DFT results

Task: estimate the LDA on rescaled PBEsol geometries result for a kink in the step along [011] on the (100) surface of Cu (Fm-3m) (unreconstructed, from the vicinal (11 -2 1) surface with kinks 7.6 Å apart and terraces 9.3 Å wide) (remark: the same calculation in r2SCAN+rVV10 missed its lab check; not converged with the slab's thickness or the k-mesh).
Answer: mean distance between thermal kinks (estimated at 25 °C for independent kinks) 44 nm and mean distance between thermal kinks (estimated at 200 °C for independent kinks) 5.3 nm